Calculated properties

## triclinic CuCoAs4 (P-1)
SCAN results
density of states within about 0.4 eV of the Fermi energy: 0.249 states/eV per atom

## SnPbSi2CGe3 (Pmm2), 1 + 1 superlattice
DFT-PBE results
density of states within about 0.4 eV of the Fermi energy: 0.326 states/eV per atom

## monoclinic SnInAgAu (P2/m), 2/2 superlattice
PBE+D3(BJ) results
density of states within about 0.4 eV of the Fermi energy: 0.352 states/eV per atom

## tetragonal TaZrCN (P4/mmm)
DFT-PBEsol results
density of states within about 0.4 eV of the Fermi energy: 0.323 states/eV per atom